| Crystal | Space group | System | Theory | Remark | Result | lab value |
|---|---|---|---|---|---|---|
| CoNiGeSi | P21 | (100) surface, 4.6 Å film | DFT (PBE) | - | work function 4.69 eV | - |
| Ga₃Se₂S | - | sheet | DFT (PBEsol) | - | ionization potential 5.96 eV | - |
| Cd₆SeSTe₄ | P3, No. 143 | - | PBE+D3(BJ) | - | longitudinal speed of sound in a polycrystal 3.347 km/s; transverse speed of sound in a polycrystal 1.539 km/s; elastic Debye temperature 162.4 K | - |
| InGaP₂ | P3m1, No. 156 | neutral indium interstitial, 32-site supercell | AM05 | - | calculated widest gap near the Fermi level 0.674 eV; calculated gap between filled and empty levels 0.000 eV | undoped InGaP2 (phase not stated): band gap 1.8 eV |
| In6SbAs2P3 | P31m | - | WC | - | longitudinal speed of sound in a polycrystal 4.236 km/s; transverse speed of sound in a polycrystal 2.257 km/s; elastic Debye temperature 246.9 K | - |
| Ca₂ScRuO₆ | R-3, No. 148 | - | SevenNet-l3i5 (machine-learned potential) | - | volume 12.4 Å³/atom | - |
| Th₂SiGeO₈ | I-4m2, No. 119 | - | r²SCAN+D3(BJ) | - | electron effective mass 0.74 m_e | - |
| CSi₃ | R-3m, No. 166 | phosphorus-for-carbon substitution, 1/8 substitution | DFT-LDA | - | density of states within about 0.4 eV of the Fermi level 0.172 states/eV per atom | - |
| SnSi₅(11-20) surface | P3m1, No. 156 | 6.0 Å thick hydrogen-passivated film | PET-MAD-S 1.6 (machine-learned potential) | - | surface energy relative to the bulk and H2 molecules 0.207 J/m² | - |
| Ga₄TeSeS₂ | - | sheet | DFT-LDA | doubtful | electron affinity 4.25 eV | - |
| Ag₄Al | R-3m, No. 166 | indium-for-silver substitution (next to 9 Ag and 3 Al), 25% In-doped | DFT (r2SCAN) | - | lattice constant a 3.041 Å; lattice constant c 34.53 Å; mean distance from the doped site to its 12 nearest neighbours 3.021 Å; change in volume per atom 8.967 % | - |
| TaTiRu₂(110) surface | P4/mmm, No. 123 | 6.5 Å slab | DFT (PBE) | doubtful | density of states within about 0.2 eV of the Fermi level 0.765 states/eV per atom | - |
| B₂PSb(11-20) surface | P3m1, No. 156 | 6.9 Å slab | DFT (PBEsol) | doubtful: it includes the strain energy of another functional's geometry | surface energy 1.01 J/m2 | - |
| Mo₂SeTe₃ | Pm, No. 6 | - | PET-OMAD-S (machine-learned potential) | doubtful: it includes the strain energy of another functional's geometry | formation energy -0.32 eV/atom | - |
| SnSb | - | (100) film, about 9 Å thick, with Pb for the outermost Sn | DFT (PBE) | - | work function 4.07 eV | - |
| ilmenite-type ZnSiO3 | R-3 | neutral Si-on-Zn antisite, 40-atom cell, from the pure elements | MACE-MPA-0 (machine-learned potential) | - | formation energy 1.59 eV | - |
| WRuO₄ | - | (100) film, approximately 10 Å in thickness, {110}-oriented with respect to the parent tetragonal axes | hybrid DFT (HSE06) | - | calculated band gap 0.00 eV | - |
| LaRu₂Si₂(100) surface | I4/mmm, No. 139 | 6.3 Å slab | PET-MAD-S 1.6 (machine-learned potential) | - | surface energy 2.10 J/m2 | - |
| MgHg₂SeTe₂ | P3m1, No. 156 | silver-for-mercury substitution (next to 3 Se and 1 Te), 25% Ag-doped | PBE+D3(BJ) | - | calculated gap between filled and empty levels 0.000 eV | - |
| Pb₃S₂Se(001) surface | Immm, No. 71 | 6.3 Å slab | DFT (PBEsol) | - | work function 4.15 eV | - |
| In₃Ga₂AlP₆ | P3m1, No. 156 | neutral phosphorus vacancy (site 2 of 6), 36-site supercell | DFT (PBEsol) | doubtful: the moment doesn't fit the electron count, so bands are partly filled on this k-mesh | net spin moment of the cell 0.559 μB; largest spin moment on one atom 0.053 μB | - |
| InGaAsN | I2₁2₁2₁, No. 24 | - | DFT (PBEsol) | - | energy of mixing from InGaAs2 and InGaN2 in the P-4m2 structure 116.1 meV/atom | - |
| AsI₃ | - | cadmium-for-arsenic substitution in a sheet, 1/8 substitution | DFT (r2SCAN) | doubtful: it includes the strain energy of another functional's geometry | substitution energy -0.51 eV | - |
| Ti | - | (0001) film, about 12 Å thick, with Ta for the outermost Ti | DFT (PBE) | - | work function 3.42 eV | - |